First-principles data

Ge3Si3N8 [C2] (-1% biaxial strain in the (100) plane) was studied in PBE (remark: doubtful), where its hole effective mass m$_{h}$* harmonically averaged over directions equals 1.366 m0.
Pb$_{2}$ZrTiO$_{6}$ [Pmm2] ((001) plane strained biaxially by +1%) was studied in LDA+U (remark: doubtful), where its hole effective mass m$_{h}$* harmonically averaged over directions equals 0.559 m0.
Within PBE, Pb2ZrSnO6 [R3m] (remark: doubtful) is found to have a hole effective mass m$_{h}$* harmonically averaged over directions of 1.855 m0.
Within LDA, ordered Zr$_{0.5}$Ti$_{0.5}$O$_{2}$ [P$\bar{4}$m2] (remark: doubtful) is found to have a hole effective mass m$_{h}$* harmonically averaged over directions of 1.477 m0.